First-principles data

A beryllium atom occupying a silicon lattice site adjacent to a nitrogen atom occupying a carbon lattice site in 4H-SiC (P63mc, no. 186) (4H polytype, charge 0, spin 1/2, on the hexagonal site of C and the hexagonal site of Si, about Cs symmetry, nucleus: Si with 4 C at 1.86 to 1.89 Å, 1.86 Å from the atom with the most spin) was studied in DD-PBE0 on HSE06 geometries, where its spin density integrated over the atom's Voronoi cell equals 0.002 electrons. Within r2SCAN on HSE06 geometries, a gallium atom occupying a zirconium lattice site adjacent to a vacant oxygen site in m-ZrO2 (charge -2, spin 1/2, on the O site with 3 Zr at a mean 2.09 Å, about C1 symmetry, nucleus: Zr with 6 O at 2.11 to 2.26 Å, with the most spin) is found to have a spin density integrated over the atom's Voronoi cell of 0.391 electrons. Y on Hf's site next to Zr on Hf's site in monoclinic HfO2 (P21/c) (charge 0, spin 1/2, about C1 symmetry, nucleus: Zr with 7 O at 1.99 to 2.26 Å, part of the defect, 3.72 Å from the atom with the most spin) was studied in r2SCAN on HSE06 geometries, where its spin density integrated over the atom's Voronoi cell equals -0.002 electrons. Within HSE06, a calcium atom occupying a gallium lattice site adjacent to a tin atom occupying a gallium lattice site in β-Ga2O3 (charge +1, spin 1/2, on the Ga site with 6 O at a mean 2.00 Å and the Ga site with 6 O at a mean 2.00 Å, about C1 symmetry, nucleus: Sn with 6 O at 2.02 to 2.10 Å, part of the defect, 5.03 Å from the atom with the most spin) is found to have a spin density integrated over the atom's Voronoi cell of 0.000 electrons. A chlorine interstitial in c-Si (charge 0, spin 1/2, about C2 symmetry, nucleus: Si with 4 Si at 2.33 to 2.36 Å, 5.51 Å from the atom with the most spin, mean of 4 alike) was studied in r2SCAN on HSE06 geometries (remark: the cell is far too small for this state; sensitive to the k-mesh), where its spin density integrated over the atom's Voronoi cell equals 0.006 electrons. Within r2SCAN on HSE06 geometries, a zinc atom occupying an yttrium lattice site in cubic Y2O3 (Ia-3, no. 206) (charge +1, spin 1, on the Y site with 6 O at a mean 2.28 Å, about C2 symmetry, nucleus: Y with 6 O at 2.24 to 2.33 Å, 2.26 Å from the atom with the most spin, mean of 2 alike) (remark: a lower, rearranged state exists) is found to have a spin density integrated over the atom's Voronoi cell of -0.013 electrons. Within r2SCAN on HSE06 geometries, an oxygen atom occupying a phosphorus lattice site adjacent to a vacant gallium site in 3C-GaP (charge 0, spin 1, about C3v symmetry, nucleus: Ga with 4 P at 2.36 to 2.37 Å, 4.65 Å from the atom with the most spin, mean of 3 alike) is found to have a spin density integrated over the atom's Voronoi cell of -0.001 electrons. A phosphorus atom occupying a silicon lattice site adjacent to a hydrogen interstitial in hafnon (HfSiO4) (charge -1, spin 1/2, about C1 symmetry, nucleus: Hf with 8 O at 2.09 to 2.33 Å, 3.76 Å from the atom with the most spin) was studied in r2SCAN on HSE06 geometries (remark: this charge is never the stable one), where its spin density integrated over the atom's Voronoi cell equals 0.034 electrons. A tantalum atom occupying a hafnium lattice site in ordered Hf0.5Zr0.5O2 (Pc, no. 7) (polar orthorhombic phase, Hf and Zr in alternate (001) planes, charge 0, spin 1/2, about C1 symmetry, nucleus: Zr with 7 O at 2.04 to 2.26 Å, 3.92 Å from the atom with the most spin) was studied in PBEsol on HSE06 geometries, where its spin density integrated over the atom's Voronoi cell equals 0.015 electrons. Within PBEsol on HSE06 geometries, substitutional tin adjacent to a hydrogen interstitial in diamond-cubic Ge (Fd-3m, no. 227) (at the measured lattice, charge 0, spin 1/2, about C3v symmetry, nucleus: Ge with 4 Ge at 2.44 to 2.45 Å and 1 H at 2.77 Å, 3.97 Å from the atom with the most spin, mean of 3 alike) (remark: this charge is never the stable one; not a gapped ground state in this method; sensitive to the k-mesh) is found to have a spin density integrated over the atom's Voronoi cell of 0.017 electrons. A manganese interstitial in zinc-blende Si0.5Ge0.5 (an ordered alloy, charge 0, spin 3/2, about C3v symmetry, nucleus: Si with 4 Ge at 2.38 to 2.43 Å and 1 Mn at 2.53 Å, 2.53 Å from the atom with the most spin) was studied in PBEsol on HSE06 geometries (remark: the ground state is unsure), where its spin density integrated over the atom's Voronoi cell equals 0.050 electrons. Within HSE06, a zirconium atom occupying a lanthanum lattice site adjacent to an oxygen self-interstitial in hexagonal La2O3 (P-3m1, no. 164) (charge 0, spin 1/2, about Cs symmetry, nucleus: La with 7 O at 2.28 to 2.78 Å, 5.51 Å from the atom with the most spin) (remark: this charge is never the stable one) is found to have a spin density integrated over the atom's Voronoi cell of 0.001 electrons.